Q: What does r2SCAN give for Ca2La2O5 [No. 12]?
A: The ΔHf is -3.42 eV/atom.

Q: What does r2SCAN give for Lu2RuCd [No. 221]?
A: The ρ is 11.16 g/cm^3, the energy relative to competing phases is 47 meV per atom, the cohesive energy is 4.45 eV/atom and the DOS at the Fermi level is 0.55 per eV per atom.

Q: What does r2SCAN give for CaCrC [No. 194] (remark: the magnetic order is undecided)?
A: The site magnetic moment (max.) is 1.72 μ_B, the magnetisation μ0M is 0.00 T, the absolute value of the spin polarization at EF is 0.00 % and the lowest energy among non-FM spin configurations, referenced to FM is 0.0 meV per magnetic atom.

Task: estimate the r2SCAN+DMFT at 600 K with a fixed double counting result for Mo2CrB6 [No. 166] (double counting: fixed, bands: r2scan, kelvin: 600).
Answer: minimum of the magnetic-ion character at the VBM and at the CBM (DMFT, 0 if gapless or if the gap is set by a wide band) 0.00 %

Task: estimate the r2SCAN result for Sc2N [No. 166].
Answer: ΔHf -1.42 eV/atom

Q: What does r2SCAN+rVV10 give for Cu3WSe5 [P-1]?
A: The ρ is 7.04 g/cm^3, the energy relative to competing phases is 14 meV per atom, the cohesive energy is 4.13 eV/atom and the DOS at the Fermi level is 0.44 per eV per atom.

Q: What does r2SCAN+U give for FeTcO3 [No. 2]?
A: The V/N is 10.9 Å3/atom.

Q: What does r2SCAN+rVV10 give for IrMoO5 [No. 15]?
A: The V/N is 14.5 Å3/atom.

Task: estimate the r2SCAN result for a (02-21)-oriented surface of NaBiAlOsO6 [No. 146].
Answer: specific surface energy 1.01 J m-2

Task: estimate the the RPA on the spins' coupling (on r2SCAN+U's orbitals) result for Fe2(SO4)2(OH)2·7H2O [No. 1].
Answer: energy of antiparallel relative to parallel spins in the random phase approximation -41 meV per magnetic atom and RPA superexchange coupling across one anion -20.6 meV

Q: What does r2SCAN give for Hf2Mo2N [No. 123]?
A: The net magnetic moment μ is 0.00 μB per atom.

Task: estimate the r2SCAN result for OsNbO4 [No. 29].
Answer: ΔHf -1.99 eV/atom